Simulation summary

Crystal & Symmetry & Method & ΔE$_{f}$ [eV per atom] \\
\hline
Zn$_{4}$BaLi$_{4}$ & P$\bar{3}$m1, no. 164 & DFT (PBEsol) & -0.12 \\
BiBaCl & I4/mmm, no. 139 & r2SCAN+rVV10 & -1.91 \\